DFT results

Mg-substituted polar orthorhombic HfO₂ with Mg on 3.12% of cation sites and 1.56% of the O sites vacant to compensate it ((001) film, equibiaxial strain +2%, one SQS realization, cell contents Hf₃₁MgO₆₃) was studied in r2SCAN+rVV10, where its mean Bader charge of Mg equals 1.77 e, its mean Bader charge of Hf equals 2.73 e and its mean Bader charge of O equals -1.37 e.
tetragonal (P42/nmc) ZrO2 with Mg on 3.12% of the cation sites and compensating vacancies on 1.56% of the O sites (clamped to the polar phase's (001) plane at -2% biaxial strain, in its own lowest orientation, one quasi-random Zr31MgO63 cell) was studied in r2SCAN+rVV10, where its mean Bader charge of Mg equals 1.77 e, its mean Bader charge of Zr equals 2.69 e and its mean Bader charge of O equals -1.35 e.